First-principles data

Calculations on Se0.74As0.26 glass with r²SCAN+rVV10 (remark: a learned potential made the glass; this method failed its lab check; its conductivities tend to be low) yield a Allen-Feldman thermal conductivity at 300 K of 0.145 W/(m K) and a thermal diffusivity at 300 K of 0.109 mm²/s.

Calculations on Te0.53Se0.24As0.13Sb0.1 glass with r²SCAN+rVV10 (remark: a learned potential made the glass; this method failed its lab check; its conductivities tend to be low) yield a Allen-Feldman thermal conductivity at 300 K of 0.142 W/(m K) and a thermal diffusivity at 300 K of 0.117 mm²/s.

With r²SCAN+rVV10, we obtain for Al0.62Hf0.24Mg0.14O1.55 glass (remark: a learned potential made the glass; this method failed its lab check; its conductivities tend to be low) a Allen-Feldman thermal conductivity at 300 K of 1.07 W/(m K) and a thermal diffusivity at 300 K of 0.427 mm²/s.

Calculations on silicon calcium aluminum oxynitride glass (Ca/(Si+Ca+Al) = 0.37, Al/(Si+Ca+Al) = 0.05, N/(N+O) = 0.44) with r²SCAN+rVV10 (remark: a learned potential made the glass; this method failed its lab check; its conductivities tend to be low) yield a Allen-Feldman thermal conductivity at 300 K of 0.914 W/(m K) and a thermal diffusivity at 300 K of 0.448 mm²/s.

With r²SCAN+rVV10, we obtain for Ta0.5Ti0.32Bi0.18O2.16 glass (remark: a learned potential made the glass; this method failed its lab check; its conductivities tend to be low) a Allen-Feldman thermal conductivity at 300 K of 0.730 W/(m K) and a thermal diffusivity at 300 K of 0.314 mm²/s.

Calculations on silicon-hydrogen glass (58 at.% Si and 42 at.% H, density 1.839 g/cm³) with r²SCAN+rVV10 (remark: a learned potential made the glass; this method failed its lab check; its conductivities tend to be low) yield a Allen-Feldman thermal conductivity at 300 K of 0.466 W/(m K) and a thermal diffusivity at 300 K of 0.276 mm²/s.

Calculations on hafnium aluminum lanthanum oxynitride glass (Al/(Hf+Al+La) = 0.05, La/(Hf+Al+La) = 0.05, N/(N+O) = 0.5) with r²SCAN+rVV10 (remark: a learned potential made the glass; this method failed its lab check; its conductivities tend to be low) yield a Allen-Feldman thermal conductivity at 300 K of 0.801 W/(m K) and a thermal diffusivity at 300 K of 0.332 mm²/s.

With r²SCAN+rVV10, we obtain for Se0.44Ge0.25As0.17Te0.14 glass (remark: a learned potential made the glass; this method failed its lab check; its conductivities tend to be low) a Allen-Feldman thermal conductivity at 300 K of 0.144 W/(m K) and a thermal diffusivity at 300 K of 0.112 mm²/s.

Calculations on Se0.39Sb0.37Ge0.24 glass with r²SCAN+rVV10 (remark: a learned potential made the glass; this method failed its lab check; its conductivities tend to be low) yield a Allen-Feldman thermal conductivity at 300 K of 0.158 W/(m K) and a thermal diffusivity at 300 K of 0.116 mm²/s.

With r²SCAN+rVV10, we obtain for Ge0.36As0.28Te0.26S0.1 glass (remark: a learned potential made the glass; this method failed its lab check; its conductivities tend to be low) a Allen-Feldman thermal conductivity at 300 K of 0.173 W/(m K) and a thermal diffusivity at 300 K of 0.123 mm²/s.

With r²SCAN+rVV10, we obtain for silicon zirconium oxynitride glass (Zr/(Si+Zr) = 0.1, N/(N+O) = 0.2) (remark: a learned potential made the glass; this method failed its lab check; its conductivities tend to be low) a Allen-Feldman thermal conductivity at 300 K of 0.880 W/(m K) and a thermal diffusivity at 300 K of 0.483 mm²/s.

Calculations on amorphous In14Ag9As5Se72 with r²SCAN+rVV10 (remark: a learned potential made the glass; this method failed its lab check; its conductivities tend to be low) yield a Allen-Feldman thermal conductivity at 300 K of 0.167 W/(m K) and a thermal diffusivity at 300 K of 0.114 mm²/s.

With r²SCAN+rVV10, we obtain for Sn0.44Si0.29Zn0.15In0.12O1.79 glass (remark: a learned potential made the glass; this method failed its lab check; its conductivities tend to be low) a Allen-Feldman thermal conductivity at 300 K of 0.698 W/(m K) and a thermal diffusivity at 300 K of 0.300 mm²/s.

With r²SCAN+rVV10, we obtain for amorphous C85B15 at 3.274 g/cm³ (remark: a learned potential made the glass; the glass is under strong stress; this method failed its lab check; its conductivities tend to be low) a Allen-Feldman thermal conductivity at 300 K of 2.37 W/(m K) and a thermal diffusivity at 300 K of 1.08 mm²/s.

With r²SCAN+rVV10, we obtain for Si0.63Y0.37O1.81 glass (remark: a learned potential made the glass; this method failed its lab check; its conductivities tend to be low) a Allen-Feldman thermal conductivity at 300 K of 0.732 W/(m K) and a thermal diffusivity at 300 K of 0.366 mm²/s.

Calculations on S0.71Si0.29 glass with r²SCAN+rVV10 (remark: a learned potential made the glass; this method failed its lab check; its conductivities tend to be low) yield a Allen-Feldman thermal conductivity at 300 K of 0.232 W/(m K) and a thermal diffusivity at 300 K of 0.198 mm²/s.

Calculations on Te0.66Ag0.25Ge0.09 glass with r²SCAN+rVV10 (remark: a learned potential made the glass; this method failed its lab check; its conductivities tend to be low) yield a Allen-Feldman thermal conductivity at 300 K of 0.170 W/(m K) and a thermal diffusivity at 300 K of 0.125 mm²/s.

With r²SCAN+rVV10, we obtain for Se0.81Sb0.12Ge0.07 glass (remark: a learned potential made the glass; this method failed its lab check; its conductivities tend to be low) a Allen-Feldman thermal conductivity at 300 K of 0.133 W/(m K) and a thermal diffusivity at 300 K of 0.103 mm²/s.

Calculations on Si0.67La0.2Al0.13O1.84 glass with r²SCAN+rVV10 (remark: a learned potential made the glass; this method failed its lab check; its conductivities tend to be low) yield a Allen-Feldman thermal conductivity at 300 K of 0.737 W/(m K) and a thermal diffusivity at 300 K of 0.401 mm²/s.

Calculations on Ge0.44Se0.37Sb0.19 glass with r²SCAN+rVV10 (remark: a learned potential made the glass; this method failed its lab check; its conductivities tend to be low) yield a Allen-Feldman thermal conductivity at 300 K of 0.195 W/(m K) and a thermal diffusivity at 300 K of 0.133 mm²/s.

With r²SCAN+rVV10, we obtain for Si0.65Sr0.35O1.65 glass (remark: a learned potential made the glass; this method failed its lab check; its conductivities tend to be low) a Allen-Feldman thermal conductivity at 300 K of 0.630 W/(m K) and a thermal diffusivity at 300 K of 0.338 mm²/s.

With r²SCAN+rVV10, we obtain for Hf0.76Ti0.13Al0.11O1.94 glass (remark: a learned potential made the glass; this method failed its lab check; its conductivities tend to be low) a Allen-Feldman thermal conductivity at 300 K of 0.865 W/(m K) and a thermal diffusivity at 300 K of 0.337 mm²/s.

Calculations on hafnium aluminum oxynitride glass (Al/(Hf+Al) = 0.05, N/(N+O) = 0.5) with r²SCAN+rVV10 (remark: a learned potential made the glass; this method failed its lab check; its conductivities tend to be low) yield a Allen-Feldman thermal conductivity at 300 K of 0.804 W/(m K) and a thermal diffusivity at 300 K of 0.332 mm²/s.

Calculations on Si0.54Na0.3B0.16O1.47 glass with r²SCAN+rVV10 (remark: a learned potential made the glass; this method failed its lab check; its conductivities tend to be low) yield a Allen-Feldman thermal conductivity at 300 K of 0.692 W/(m K) and a thermal diffusivity at 300 K of 0.374 mm²/s.

With r²SCAN+rVV10, we obtain for Ta0.39Nb0.31Hf0.18Ge0.12O2.35 glass (remark: a learned potential made the glass; this method failed its lab check; its conductivities tend to be low) a Allen-Feldman thermal conductivity at 300 K of 0.649 W/(m K) and a thermal diffusivity at 300 K of 0.301 mm²/s.

With r²SCAN+rVV10, we obtain for amorphous Si91Y9 oxynitride with 17% N (remark: a learned potential made the glass; this method failed its lab check; its conductivities tend to be low) a Allen-Feldman thermal conductivity at 300 K of 0.905 W/(m K) and a thermal diffusivity at 300 K of 0.507 mm²/s.

Calculations on amorphous Ge45Sb18Se37 with r²SCAN+rVV10 (remark: a learned potential made the glass; this method failed its lab check; its conductivities tend to be low) yield a Allen-Feldman thermal conductivity at 300 K of 0.194 W/(m K) and a thermal diffusivity at 300 K of 0.133 mm²/s.

With r²SCAN+rVV10, we obtain for Al0.68Mg0.32O1.34 glass (remark: a learned potential made the glass; this method failed its lab check; its conductivities tend to be low) a Allen-Feldman thermal conductivity at 300 K of 1.50 W/(m K) and a thermal diffusivity at 300 K of 0.601 mm²/s.

With r²SCAN+rVV10, we obtain for In0.4Zn0.4Ga0.1Sn0.1O1.35 glass (remark: a learned potential made the glass; this method failed its lab check; its conductivities tend to be low) a Allen-Feldman thermal conductivity at 300 K of 0.793 W/(m K) and a thermal diffusivity at 300 K of 0.304 mm²/s.

Calculations on Sn0.63In0.29Ga0.08Ox glass with r²SCAN+rVV10 (remark: a learned potential made the glass; this method failed its lab check; its conductivities tend to be low) yield a Allen-Feldman thermal conductivity at 300 K of 0.822 W/(m K) and a thermal diffusivity at 300 K of 0.331 mm²/s.

With r²SCAN+rVV10, we obtain for amorphous Sn56In24Si12W8 oxide (remark: a learned potential made the glass; this method failed its lab check; its conductivities tend to be low) a Allen-Feldman thermal conductivity at 300 K of 0.673 W/(m K) and a thermal diffusivity at 300 K of 0.290 mm²/s.

Calculations on Si0.58Ge0.3Zr0.12O2 glass with r²SCAN+rVV10 (remark: a learned potential made the glass; the cells have voids; this method failed its lab check; its conductivities tend to be low) yield a Allen-Feldman thermal conductivity at 300 K of 0.678 W/(m K) and a thermal diffusivity at 300 K of 0.383 mm²/s.